Calculated properties

LAK ΔSCF on r2SCAN geometries run on amorphous mixed oxide of indium, gallium and zinc in the atomic proportions 1:3:2, Zn atom (neighbours O at 1.85, 1.90 and 1.93 Å; nearest metal Ga at 3.11 Å; 2.38 Å from the defect) at interstitial H (charge +1; as a hydroxyl; nearest metals Zn at 2.4 Å, Ga at 2.4 Å, In at 2.7 Å, Zn at 3.1 Å and In at 3.1 Å) (remark: not checked against measurements; a learned potential made the glass; without the cell's charged background, about 0.2 eV higher per unit of positive charge) finished: ΔBE(Zn 2p) relative to the Zn mean in the defect-free film = 0.84 eV
r2SCAN ΔSCF run on amorphous mixed oxide of indium, gallium and zinc in the atomic proportions 1:1:4, Zn atom (neighbours O at 1.95, 1.96 and 2.00 Å; H at 1.58 Å; nearest metal Zn at 2.81 Å; 1.58 Å from the defect) at an O vacancy holding one H (charge -1; as H on metal; the missing O was bonded to 4 Zn; nearest metals Zn at 1.5 Å, Zn at 1.7 Å, In at 2.1 Å, Zn at 2.7 Å and Zn at 3.3 Å) (remark: not checked against measurements; a learned potential made the glass; it may ionize in a larger cell; metals trap two of the electrons, and in HSE06 such forms are almost never as stable as charge +1; without the cell's charged background, about 0.2 eV higher per unit of positive charge) finished: ΔBE(Zn 2p) relative to the Zn mean in the defect-free film = -0.12 eV